First-principles data

- CaIrSn [P4/nmm], at a pressure of 3 GPa: HSE06 N(E) within ~0.2 eV of E_F 0.367 states/eV per atom
- Co3Si [Fm-3m]: r2SCAN+rVV10 total magnetic moment per atom 1.05 μ_B/atom
- Hf3PtSe8 [P-3m1], +1.6% biaxial strain in (0001), no Poisson relaxation: HSE06+D3(BJ) lowest zone-center optical phonon frequency (negative if imaginary) 18.65 1/cm
- BaS [P6_3/mmc]: PBEsol calculated minimum direct band gap 2.089 eV; vs experimental value: BaS (phase not stated): smallest direct gap = 3.94 eV (2 K, at X)
- Co2NbSi3 [P-4m2]: PBEsol elastic stiffness constant C33 313.1 GPa, elastic stiffness constant C44 78.65 GPa, isotropic Poisson ratio (VRH) 0.316, longitudinal sound velocity v_l (polycrystalline) 7.108 km s⁻¹, transverse sound velocity v_t of the polycrystalline aggregate 3.690 km s⁻¹, elastic-constant Debye temperature T_D 513.5 K
- NaLi3TiS4 [P-43m]: TASK calculated minimum direct band gap 3.610 eV
- CoGaSn [F-43m]: N12 heat of formation -0.25 eV per atom
- PtPdAgMg [Pmmm]: HSE06 heat of formation -0.54 eV per atom
- SrCoS2O8 [C2/m]: MGGAC largest local spin magnetic moment μ_spin 2.797 Bohr magnetons
- Ti2Pt2GeSn [R3m]: LDA elastic stiffness constant C13 116.0 GPa, elastic stiffness constant C33 273.5 GPa, elastic stiffness constant C44 58.24 GPa, isotropic Poisson ratio (VRH) 0.331, longitudinal sound velocity v_l (polycrystalline) 4.923 km s⁻¹, transverse sound velocity v_t of the polycrystalline aggregate 2.475 km s⁻¹
- ScNiGa5 [P4/mmm]: LDA heat of formation -0.51 eV per atom
- CaLa2SnO [P4/mmm]: PBEsol incompressibility 71 GPa